Calculated properties

r2SCAN+rVV10 gives a film of LaRu$_{2}$(100) on CaO(100) (remark: this method failed a lab check: work of separation) a work of separation of 1.14 J/m2.